Calculated properties

hexagonal Nb3S4 in #176 by DFT-LDA => theoretical bandgap 0.0 eV; vs lab value: band gap = 0 eV (a metal, no gap)
trigonal IrGe4 in #152, Au dopant on an Ir site, 1 in 6 by r2SCAN-L => density of states N(E) averaged over approximately EF ± 0.4 eV 0.219 states/eV per atom
ilmenite-type LiNbO3 in R-3, Ga substituting for Li, 1 in 8 by r²SCAN => substitution energy 3.9 eV
tetragonal BaIrRhSi2 in #119, (100) facet, 6.1 Å film by SevenNet-l3i5 (machine-learned potential) => surface formation energy 1.1 J/m^2
tetragonal CaGe3 in #139, (101) facet, 12.6 Å film by PET-MAD-S 1.6 (machine-learned potential) => surface formation energy 0.6 J/m^2
monoclinic Ag8In2Sn in #12, (001) facet, 12.7 Å film by GGA-PBEsol => density of states N(E) averaged over approximately EF ± 0.2 eV 0.342 states/eV per atom
Sc2RuIr, (110) slab, about 9 Å thick by DFT-LDA => work function φ 4.4 eV
cubic MgTiIrRh in #216, neutral antisite Ti on the Ir sublattice, 32-atom cell by SCAN+rVV10 => density of states N(E) averaged over approximately EF ± 0.4 eV 0.413 states/eV per atom